First-principles data

compound; space group; system; method; result
Zn₃Au₆Sr₂; R3̄c; -; RPBE; "ΔE_H (RPBE) -0.08 eV; ΔE(*H) − ΔE(*OH) (GGA-RPBE) 0.70 eV"
(100) cubic tantalum(IV) carbide surface; -; -; RPBE; ΔE_H (RPBE) 0.135 eV
Pr2Ni2Hg; Cmmm; (010) surface; RPBE; "ΔE_H (RPBE) -0.553 eV; ΔE_ads(CO) at the RPBE level -1.57 eV; ΔE(*H) − ΔE(*CO) (GGA-RPBE) 1.01 eV"
(010) Mn₅B₆ surface; Cmmm; slab: large; RPBE; "ΔE_H (RPBE) -0.03 eV; ΔE_ads(CH₃) at the RPBE level 0.84 eV; ΔE(*H) − ΔE(*CH₃) (GGA-RPBE) -0.86 eV"
(100) PdDy₂Ge surface; P2₁/m; -; RPBE; ΔE_H (RPBE) -0.52 eV
(0001) Pb₂Pd₃S₂ surface; R3̄m; -; RPBE; ΔE_H (RPBE) 0.31 eV
(100) Ti₈Na₃O₁₆ surface; Pm; -; RPBE; ΔE_H (RPBE) -0.252 eV
(201) ReNb₂B₂ surface; P4/mbm; -; RPBE; ΔE_H (RPBE) -0.878 eV
Nb3Ir; Pm-3n; (100) surface; RPBE; "ΔE_H (RPBE) -0.71 eV; ΔE_ads(OH) at the RPBE level -1.666 eV; ΔE(*H) − ΔE(*OH) (GGA-RPBE) 0.96 eV"
Ba2MnO4; I4/mmm; (001) surface; RPBE; ΔE_H (RPBE) -1.14 eV
(110) Nb₇Te₆ surface; P1̄; -; RPBE; "ΔE_H (RPBE) -0.19 eV; DFT-RPBE ΔΔE_ads(H − N) 0.94 eV"
(110) AlRu₄Sc₃ surface; Im3̄m; slab: large; RPBE; "ΔE_H (RPBE) -0.948 eV; ΔE_ads(CO) at the RPBE level -2.31 eV; ΔE(*H) − ΔE(*CO) (GGA-RPBE) 1.36 eV"
(112̄2) Ti₃O surface; P3̄1c; -; RPBE; ΔE_H (RPBE) -1.13 eV
(0001) Ba₅As₃ surface; P6₃/mcm; -; RPBE; "ΔE_H (RPBE) -0.60 eV; ΔE_ads(CH₃) at the RPBE level 0.24 eV; ΔE(*H) − ΔE(*CH₃) (GGA-RPBE) -0.84 eV"
Pd7Au4Cd; P-1; (001) surface; RPBE; ΔE_H (RPBE) -0.23 eV
EuGe2-type CaSi2; P-3m1; (01-11) surface; RPBE; "ΔE_H (RPBE) -0.30 eV; ΔE_N (RPBE) -0.48 eV; DFT-RPBE ΔΔE_ads(H − N) 0.183 eV"